Simulation summary

DFT (r2SCAN) predicts that InP (F-43m) with Hg on 3.12% of the In sites (6.1×10²⁰ cm⁻³) (periodic array of neutral dopants, at the undoped r2SCAN+rVV10 lattice, no spin-orbit coupling) (remark: not checked against measurements) has a shift of the valence band edge on doping (aligned at the host's cores) of 0.116 eV, a spectral weight kept by the valence band edge of 93 %, a share of the valence band edge on Hg of 3.9 %, a shift of the conduction band edge on doping (aligned at the host's cores) of 0.034 eV, a spectral weight kept by the conduction band edge of 100 % and a share of the conduction band edge on Hg of 1.0 %.
r2SCAN ΔSCF gives Ge on Al's site next to La on Al's site in α-Al2O3 [R-3c] (charge +1, atom: Ge with 6 O at 1.88 to 1.93 Å, part of the defect) (remark: such values missed their lab check) a core-level Ge 2p binding-energy shift (relative to Ge on Al's site at charge +1) of -0.31 eV, an initial-state part of the Ge 2p shift (relative to Ge on Al's site at charge +1) of -0.29 eV and a final-state (screening) part of the Ge 2p shift (relative to Ge on Al's site at charge +1) of -0.02 eV.
PBEsol ΔSCF on r2SCAN+rVV10 geometries gives an N atom (in F4H3N2W; bonded to 2 H, N and W) of the adsorbed product of the step O-WF5* + N2H4 → O-WF4(NHNH2)* + HF (earlier: WF6 binds at O-H and loses F as HF) on OH-terminated α-cristobalite SiO2(101) bearing 4.9 single Si–OH groups per square nanometer (areal coverage of 0.61 per square nanometer) (remark: its lab check passed, but had no case like this; the product may have lower forms) a core-level N 1s binding energy (from the vacuum level of the adsorbate-free surface, calibrated to one measured line) of 407.61 eV.
TASK on r2SCAN geometries gives I-substituted ZnSe (F-43m, 3.12% I occupancy on the Se site, 6.9×10²⁰ cm⁻³) (neutral dopants on a regular lattice, r2SCAN cell of the dopant-free crystal, SOC off) (remark: the same calculation in HSE06 missed its lab check) a rise of the absorption edge (undoped host with as many electrons in rigid bands) of 1.156 eV, an optical effective mass (undoped host with as many electrons in rigid bands) of 0.412 m_e and a unscreened plasma energy (undoped host with as many electrons in rigid bands) of 1.52 eV.